DFT results

HSE06+D3(BJ) gives LuBi3O4Br4 (I4mm) an atomic volume of 19.6 Å3/atom.

PET-OMat-S (machine-learned potential) predicts that ordered Sr0.5Ca0.5RuP (Imma, no. 74) has an atomic volume of 22.8 Å3/atom.

LDA predicts that Pb4CdSTe4 (R-3m) (+1.6% biaxial strain in the (0001) plane) has an atomic volume of 30.4 Å3/atom.

r2SCAN gives the cesium lithium sulfide CsLiS (P4/nmm, no. 129) (remark: doubtful) a hole effective mass mh* harmonically averaged over directions of 1.320 m_0.

PET-OMat-S (machine-learned potential) gives the sodium silver gallium chloride NaAg2GaCl6 (R3, no. 146) an elastic stiffness constant C44 of 6.86 GPa, a Poisson's ratio (Hill) of 0.375, a vL (polycrystal) of 3.263 km/s, a shear sound speed (polycrystalline) of 1.461 km/s and a ΘD (elastic) of 170.4 K.

r2SCAN+D3(BJ)-ATM predicts that CsIn2 (Imma) has a calculated electronic band gap of 0.00 eV.

PET-OMat-S (machine-learned potential) predicts that the cesium thallium indium telluride Cs2TlInTe2 (Pm, no. 6) has a formation energy per atom of -0.66 eV atom⁻¹.

SevenNet-l3i5+D3(BJ) (machine-learned potential) predicts that 3R-gallium monoselenide (-2% axial strain in the [1-100] direction) has a strain energy per atom of 2.113 meV per atom and a uniaxial stress σ (positive in tension) of -1.376 GPa.